Ag1 F6 P1 Se3 [C2/m] by DFT-HSE06 -> theoretical layer band gap 2.72 eV
Ca5 In6 Mg1 [Immm], (1 0 0) facet, outermost layer Ca5 In6 Mg1, subsurface Ca5 In6 Mg1 by DFT-r2SCAN -> tensile surface stress averaged over directions 0.6 N/m
Na3AsS3 [P213], As vacancy, in the growth that favours it most by r2SCAN with HSE06 band edges (remark: further charges may be stable) -> formation energy with Fermi level in mid gap 1.21 eV
Ag1 Cd1 In1 Se3 [Cm], V(In) defect by r2SCAN+rVV10 with HSE06 band edges (remark: further charges may be stable) -> unpaired electrons (charge +1) 0.00, unpaired electrons (charge -1) 0.00, unpaired electrons (charge -2) 1